Computed values

Within DFT (LDA), MoN$_{2}$Ti (space group P4/mmm) is found to have an electronic density of states near the Fermi level (within about 0.2 eV) of 0.553 states/eV per atom and a Fermi velocity averaged over the Fermi surface of 5.750 10⁵ m/s.
S$_{2}$Ti (space group P$\bar{3}$m1) was studied in MS2, where its electronic density of states near the Fermi level (within about 0.2 eV) equals 0.087 states/eV per atom.
Within DFT-r2SCAN, L11 AgPt (space group R$\bar{3}$m) is found to have an electronic density of states near the Fermi level (within about 0.2 eV) of 0.376 states/eV per atom and a Fermi velocity averaged over the Fermi surface of 8.987 10⁵ m/s.
Within revPBE, a 2D sheet of SiTe$_{3}$Zn is found to have an electronic density of states near the Fermi level (within about 0.2 eV) of 0.353 states/eV per atom.
Within SCAN, CNTa$_{2}$ (space group P$\bar{6}$m2) (+1.2% strain applied along the [0001] axis) is found to have an electronic density of states near the Fermi level (within about 0.2 eV) of 0.479 states/eV per atom, a Fermi velocity averaged over the Fermi surface of 4.142 10⁵ m/s, an E(ε) − E(0) of 3.820 meV per atom and an axial stress under uniaxial loading (tensile positive) of 9.256 GPa.
Within DFT-PBEsol, Re$_{2}$W (space group Fmmm) is found to have an electronic density of states near the Fermi level (within about 0.2 eV) of 0.938 states/eV per atom.
AlBe (space group P$\bar{6}$m2) was studied in DFT (LDA), where its electronic density of states near the Fermi level (within about 0.2 eV) equals 0.391 states/eV per atom and its Fermi velocity averaged over the Fermi surface equals 11.29 10⁵ m/s.
Li$_{6}$Pb$_{2}$Pt (space group P$\bar{6}$2m) was studied in DFT-PBE, where its electronic density of states near the Fermi level (within about 0.2 eV) equals 0.234 states/eV per atom.
WGeSi (space group Cm) (+1.2% uniaxial strain along [100]) was studied in DFT-PBE, where its electronic density of states near the Fermi level (within about 0.2 eV) equals 0.162 states/eV per atom.
Si$_{4}$TiW (space group Amm2) ((001) biaxial strain, ε = -3.6%) was studied in DFT-PBE, where its electronic density of states near the Fermi level (within about 0.2 eV) equals 0.565 states/eV per atom, its E(ε) − E(0) equals 26.91 meV per atom and its average in-plane normal stress (+ tensile, − compressive) equals -7.367 GPa.
Within DFT-PBE, Au$_{2}$PPbSb (space group Amm2) ((001) biaxial strain, ε = +3%) is found to have an electronic density of states near the Fermi level (within about 0.2 eV) of 0.453 states/eV per atom, an E(ε) − E(0) of 12.98 meV per atom and an average in-plane normal stress (+ tensile, − compressive) of 2.353 GPa.
Within MS2, BaSrNb2O6 (space group P4/mmm) (at 10 GPa) is found to have an electronic density of states near the Fermi level (within about 0.2 eV) of 0.243 states/eV per atom.
Within LAK, PrMn3C2 (space group P6/mmm) (remark: doubtful) is found to have an electronic density of states near the Fermi level (within about 0.2 eV) of 0.552 states/eV per atom, a spin polarization P close to the Fermi level of 6.29 % and a largest local magnetic moment (spin contribution) of 2.242 μB.
Within PBE+D3(BJ), MoReS$_{2}$Se$_{2}$ (space group Cm) is found to have an electronic density of states near the Fermi level (within about 0.2 eV) of 0.420 states/eV per atom.
Within DFT-PBEsol, D019 SnV$_{3}$ (space group P6$_{3}$/mmc) is found to have an electronic density of states near the Fermi level (within about 0.2 eV) of 1.330 states/eV per atom.
Si$_{4}$Ta$_{3}$Zr (space group Pmm2) (at p = 4 GPa) was studied in DFT-PBE, where its electronic density of states near the Fermi level (within about 0.2 eV) equals 0.445 states/eV per atom.